| Crystal | Space group | System | Method | Result |
|---|---|---|---|---|
| monoclinic Mg2P2O6·10H2O | Cm, No. 8 | - | r2SCAN+rVV10, harmonic | min ω_opt(Γ) (r2SCAN, < 0 if imaginary) 73 1/cm; frequency of the top phonon branch at Γ at the r2SCAN level, ignoring LO-TO splitting 3670 1/cm; lowest phonon frequency at cell-doubling wave vectors from r2SCAN (negative values denote imaginary modes) 35 1/cm; frequency of the most unstable phonon mode from r2SCAN (negative, or 0 if all modes are stable) 0 1/cm; highest lattice vibrational frequency from the r2SCAN meta-GGA 3685 1/cm; average phonon frequency ⟨ω⟩ calculated with r2SCAN 1055 1/cm |
| rhombohedral AlP3O6F6 | R-3, No. 148 | NM calculation | r2SCAN+rVV10 | formation energy from the elements -2.8 eV atom⁻¹ |
| orthorhombic K2Ba2GaGe2 | Pmmn, No. 59 | - | r²SCAN | V/N 41 Å³ per atom |
| triclinic BaTi2PdAs4 | P-1, No. 2 | - | r²SCAN | density 6.40 g cm⁻³; energy relative to the most stable decomposition products 46 meV per atom; cohesive energy (E_coh) 4.32 eV atom⁻¹; density of states at the Fermi level 0.46 per eV per atom |